Computed values

Within DFT-PBEsol, a vacant Si site on the Si–W-terminated (103) surface of the C11b phase of WSi2 (ideal bulk termination) (remark: not checked against measurements; this ideal face wouldn't be stable in equilibrium; may not be converged with the cell's size) is found to have an effective formation energy (against the bulk, stoichiometric crystal at 300 °C) of 1.45 eV.
A molybdenum monovacancy in molybdenum disilicide (I4/mmm) was studied in RPBE (remark: the same calculation in r2SCAN missed its lab check on diffusion in compounds; uses lower magnetic states in which it wasn't relaxed; may not be converged with the cell's size), where its effective formation energy (stoichiometric crystal at 300 °C) equals 2.11 eV.
a single La adatom on the Si-terminated surface of the ThSi2-type LaSi2(101) slab (most stable rearrangement of the surface atoms found with 1×1 periodicity) was studied in RPBE (remark: not checked against measurements; its lowest form is La on Si's site plus Si adatom; this form of the face wouldn't be stable in equilibrium), where its effective formation energy (against the bulk, stoichiometric crystal at 300 °C) equals 1.18 eV.
a single titanium atom adsorbed on the Si-terminated (011) facet of TiSi2 in the C54 phase (top atoms shifted to the lowest form found in the cut's own cell, with a the shortest axis and c the longest) was studied in DFT-r2SCAN (remark: not checked against measurements; its lowest form is Si vacancy plus Si adatom plus Ti adatom; a lower form of the defect may exist; uses lower magnetic states in which it wasn't relaxed; this form of the face wouldn't be stable in equilibrium), where its effective formation energy (against the bulk, stoichiometric crystal at 300 °C) equals 0.14 eV.